| crystal | symmetry | system | method | remark | result |
|---|---|---|---|---|---|
| ordered FeS0.5Te0.5 | P4mm | - | PBEsol+DMFT | - | largest lasting moment of a d shell in the paramagnet 0.397 μB; largest instantaneous moment of a d shell 1.829 μB; mass enhancement of the quasiparticles 1.591 |
| intermetallic CoNi4Cu5 | C2/m | - | PBEsol+DMFT | - | largest lasting moment of a d shell in the paramagnet 1.282 μB; largest instantaneous moment of a d shell 1.709 μB; mass enhancement of the quasiparticles 2.994 |
| Fe5Si | P-3m1 | Al substituting for Si, 1 in 6 | PBEsol+DMFT | - | largest lasting moment of a d shell in the paramagnet 2.211 μB; largest instantaneous moment of a d shell 2.537 μB |
| L12 TiCo3 | - | - | PBEsol+DMFT | - | largest lasting moment of a d shell in the paramagnet 0.299 μB |
| manganese iron silicide (MnFeSi) | P3m1 | neutral point defect V(Fe) (next to 2 Mn and 6 Si), supercell size: 36 atoms | PBEsol+DMFT | not the ground state | largest lasting moment of a d shell in the paramagnet 2.510 μB; largest instantaneous moment of a d shell 2.919 μB |
| ordered Zr0.25Ti0.75Zn2 | P3m1 | neutral point defect V(Zn) (site 1 of 4), supercell size: 36 atoms | PBEsol+DMFT | - | largest lasting moment of a d shell in the paramagnet 1.034 μB; largest instantaneous moment of a d shell 1.943 μB |
| CuAl2-type FeSn2 | - | point defect Ti(Fe), sublattice concentration 1/8 | PBEsol+DMFT | not the ground state | largest lasting moment of a d shell in the paramagnet 1.857 μB; largest instantaneous moment of a d shell 2.312 μB |
| intermetallic CrRh6Sn | P4/mmm | point defect Ga(Sn), sublattice concentration 1/4 | PBEsol+DMFT | - | largest lasting moment of a d shell in the paramagnet 1.167 μB; largest instantaneous moment of a d shell 2.428 μB |